DFT results

BeZn4S5 [I-4m2], indium atom occupying a zinc lattice site (In_{Zn}) (site 2 of 2), substituted fraction x = 1/20 / HISS / computed widest band gap in the vicinity of the Fermi level: 2.834 eV / computed HOMO-LUMO gap: 0.830 eV / total magnetization of the cell: 1 Bohr magnetons / maximum spin magnetic moment on a single atom: 0.263 Bohr magnetons